Computed values

[r2SCAN ΔSCF on r2SCAN+rVV10 geometries] α-cristobalite SiO2(101) slab with single (Q3) silanols at a coverage of 4.9 nm⁻², V atom (in ClH2NOV; bonded to O, N and Cl, and to O of the surface) of the adsorbed product of the step O-VOCl2* + NH3 → O-VOCl(NH2)* + HCl (earlier: VOCl3 binds at O-H and loses Cl as HCl), adsorbate coverage of 0.61 per nm² (remark: its lab check passed, but had no case like this; its calibration, in a metal, may not carry over; the product may have lower forms; less sure, as electrons probably drifted into a level that the hole pulls down; less sure for a transition metal in a compound): V 2p3/2 BE (vs. E_vac of the adsorbate-free surface, one-point calibration to experiment) = 523.20 eV